First-principles data

Calculations on GeSi (space group No. 53) with MS2 yield a minimum optical phonon frequency ω$_{min}$ at the Γ point (imaginary modes negative) of 77.59 cm^-1.

Calculations on chalcopyrite AgAlSe2 (space group I-42d) with MACE-MPA-0 (machine-learned potential) yield a minimum optical phonon frequency ω$_{min}$ at the Γ point (imaginary modes negative) of 23.20 cm^-1.

Calculations on CoFe$_{6}$Ni (space group No. 123) with EAM (force field) yield a minimum optical phonon frequency ω$_{min}$ at the Γ point (imaginary modes negative) of 104.5 cm^-1.

Calculations on Mo$_{2}$S$_{2}$SeTe (space group No. 156) ([0001] axis strained uniaxially by +1%) with PBE+D3(BJ) yield a minimum optical phonon frequency ω$_{min}$ at the Γ point (imaginary modes negative) of 31.15 cm^-1.

Calculations on Au2Bi (space group Fd-3m) (at 1 GPa) with PET-OMAD-S (machine-learned potential) yield a minimum optical phonon frequency ω$_{min}$ at the Γ point (imaginary modes negative) of 17.81 cm^-1.

With rigid-ion Morse (force field), we obtain for ZrGeO4 (space group P21) (remark: doubtful: it relaxed to a cell whose proportions differ from the given one's by over 8%) a minimum optical phonon frequency ω$_{min}$ at the Γ point (imaginary modes negative) of 96.79 cm^-1.

Calculations on CuGd$_{2}$S$_{4}$ (space group No. 139) with SevenNet-0 (machine-learned potential) yield a minimum optical phonon frequency ω$_{min}$ at the Γ point (imaginary modes negative) of -108.0 cm^-1.

With DFT (r2SCAN), we obtain for HgSe$_{2}$Te$_{2}$Zn$_{3}$ (space group No. 25) a minimum optical phonon frequency ω$_{min}$ at the Γ point (imaginary modes negative) of 22.18 cm^-1.

Calculations on Si2ZrO6 (space group Immm) with DFT-PBEsol yield a minimum optical phonon frequency ω$_{min}$ at the Γ point (imaginary modes negative) of -359.5 cm^-1, an average high-frequency dielectric constant of 4.994 and a long-wavelength index of refraction (isotropic average) of 2.235.

With MACE-MPA-0 (machine-learned potential), we obtain for AlCdInO$_{4}$ (space group No. 160) a minimum optical phonon frequency ω$_{min}$ at the Γ point (imaginary modes negative) of 71.96 cm^-1.

With MACE-MPA-0 (machine-learned potential), we obtain for InAlAsSb (space group P3m1) a minimum optical phonon frequency ω$_{min}$ at the Γ point (imaginary modes negative) of 49.60 cm^-1.

With PET-MAD-S 1.6+D3(BJ) (machine-learned potential), we obtain for wurtzite indium monoantimonide a minimum optical phonon frequency ω$_{min}$ at the Γ point (imaginary modes negative) of 33.20 cm^-1.